| formula | case | method | remark | result |
|---|---|---|---|---|
| a-InGaZnO$_{4}$ with 6.9 surface OH sites per nm² | band of the O-H stretch of weakly hydrogen-bonded OH bonded to two Zn (the lower in wavenumber of 2 such; one mode per cell) at the reacting site before the step O-MoO2Cl* + H2O → O-MoO2(OH)* + HCl (earlier: MoO2Cl2 binds at O-H and loses Cl as HCl), 1.2 nm² cell | r2SCAN+rVV10 | not checked against measurements; one small patch, and a learned potential made the glass | absolute IR intensity A per cell (E-field perpendicular to the surface) 4.2 km/mol |
| aqueous [TeO(C6H5O7)(OH)3]²⁻ | octahedral, singlet, ligand bound by 1 alcohol O and 1 carboxyl O, protonated at carboxyl O; ligand, in any protonation state: citrate | ωB97M-V/SMD//B3LYP-D4 with no outer waters | - | HOMO energy -9.678 eV; lowest unoccupied MO energy (orbital may be spatially diffuse) -0.158 eV; continuum solvation energy -735.0 kJ mol⁻¹; dipole moment relative to the centre of mass 12.27 D |